First-principles data

* gas-phase ion-pair formation e⁻ + MoO2(NMe2) → MoO2⁻ + NMe2⁺ + e⁻: r2SCAN-D4//ωB97X-D3(BJ) (remark: not checked against measurements; a ground state's spin is unsure; the ion is taken intact, though it has a lower isomer) thermochemical threshold at 0 K 10.42 eV
* hexagonal GaN, P on the N site ($\mathrm{P_{N}}$), isotropic average, with 1e20 neutral defects per cm³: HSE06 (partly with r2SCAN force constants) + T-matrix and Boltzmann transport (remark: the same calculation in r2SCAN missed its lab check) lattice thermal conductivity at 300 K with defect scattering from the mass difference only 231 W m-1 K-1, phonon thermal conductivity at 300 K with defect-induced force-constant changes but no mass difference 170 W m-1 K-1
* CH$_{2}$CCHCCH* on NiSi(010) (Ni/Si termination, cell with b < a < c): optB88-vdW//rev-vdW-DF2 (remark: the same calculation in rev-vdW-DF2 missed its lab check) ΔE$_{ads}$ (negative for stable adsorption) -4.28 eV, formation energy w.r.t. CH$_{4}$(g) + H$_{2}$(g) 4.95 eV
* additional N atom in a-WSi$_{2}$, in one cell, at the highest saddle of the easiest endless path, with nearby atoms Si 1.75, Si 1.77, W 1.98 Å away, without zero-point energy: RPBE on rescaled r2SCAN geometries (remark: not checked against measurements; for H in metallic glasses such barriers are mostly above the measured ones; a learned potential made the glass) overall activation barrier per atom for permeation from N$_{2}$ in the gas phase 1.75 eV, diffusion activation energy E$_{D}$ 2.11 eV
* amorphous Ga$_{2}$O$_{3}$ with an O vacancy, structure 3, 180 atoms per cell: HISS (remark: a learned potential made the glass; not checked against measurements) long-range diffusion barrier relative to the most stable site, q = +2 1.73 eV
* one H2 molecule on free-standing monolayer 1H-WS2 with two S vacancies, one in each face and as close as they can be: rev-vdW-DF2 on r2SCAN+rVV10 geometries (remark: r2SCAN+rVV10 missed its lab check on the few such cases measured; one such state, which may not be the lowest) energy relative to the free gas (dissociated and chemisorbed) -0.27 eV
* gaseous Ni(CO)3(PMe3)⁻, doublet, anion of: tricarbonyl(trimethylphosphine)nickel: ωB97X-D3(BJ) (remark: the ion is at best metastable) highest CO ligand spin population (Hirshfeld) 0.61, Hirshfeld spin population on the PMe3 ligand 0.08
* HO$_{2}$⁻-mediated Si–H bond oxidation of the SiGe model cluster SiH(GeH$_{3}$)F–H in aqueous solution, 3 additional explicit water molecules, 1 M etchant, stepwise oxidation: ωB97M-V/SMD//B3LYP-D4 (remark: this method missed its lab check; probably too high, as this functional overestimates saddles with a long O-O bond) Gibbs free energy change from the separate reactants to transition state 2 (O–H bond formation, Si–H and O–O bond rupture, H transfer) at 25 °C 38.0 kJ/mol
* the gas-phase dissociative ionization e⁻ + WF5(SH) → WF5⁺ + SH + 2 e⁻: PBE0-D3(BJ)//ωB97X-D3(BJ) (remark: not checked against measurements) thermochemical threshold at 0 K 11.37 eV
* the reaction SiCl2CH3* → SiClCH3* + Cl* on Si-terminated C49-TiSi2(021) (axes a < c < b): rev-vdW-DF2 (remark: not checked against measurements) reaction energy E$_{rxn}$, non-interacting separate adsorbates -0.51 eV
* otherwise clean Si(001)-2×1, reaction F* + H* → HF(g) (recombinative desorption) at the two atoms of one dimer (Si-F and Ge-H), 2.36 nm² cell: r2SCAN+rVV10 (remark: this method missed its lab check on barriers) activation energy E$_{a}$ 2.41 eV, reverse energy barrier from the product state before desorption 0.07 eV, overall barrier for reaction and desorption, taken as the largest uphill energy difference from any earlier to any later state 2.66 eV
* SiHBr$_{3}$···AlH$_{2}$Br product complex formed by gas-phase ligand exchange between SiBr$_{4}$ and AlH$_{3}$, singlet spin state: ωB97X-D3(BJ) length of the Si–Br bond that is cleaved in the reaction 3.68 Å, Mayer bond order (MBO) of the Si–Br bond cleaved during the reaction 0.04, length of the Al–H bond that is cleaved in the reaction 3.18 Å, Mayer bond order (MBO) of the Al–H bond cleaved during the reaction 0.00, d(Si–H) for the bond formed by the reaction 1.46 Å, Mayer bond order (MBO) of the Si–H bond created during the reaction 0.93